## reaction RuCp2(g) + 2 HCHO(g) → Ru(s) + 5 C2H2(g) + 2 CO(g) + 2 H2(g)
ωB97M(2) with measured sublimation enthalpies results
remark: the same calculation in ωB97M-V missed its lab check
reaction enthalpy at 298 K: 10.21 eV

## the reaction Mo(CO)6(g) + 2 O3(g) → Mo(s) + 6 CO2(g)
ωB97M(2) with measured sublimation enthalpies results
remark: the same calculation in ωB97M-V missed its lab check
reaction enthalpy at 298 K: -18.10 eV